Simulation summary

bare non-crystalline HfO2, surface Hf atom (bonded to 5 O, and to Cl of the adsorbate; 1.7 Å below the adsorbate-free surface's top heavy atom) beside reacted HCl (split into Cl (on Hf) and H (on O)), areal coverage of 0.84 per square nanometer | HSE06 ΔSCF on r²SCAN+rVV10 geometries (remark: its lab check passed, but had no case like this; one small patch, and a learned potential made the glass; other products may be lower; less sure for a transition metal in a compound) | binding energy offset of the hafnium 4f7/2 photoemission peak from the substrate's own peak 0.31 eV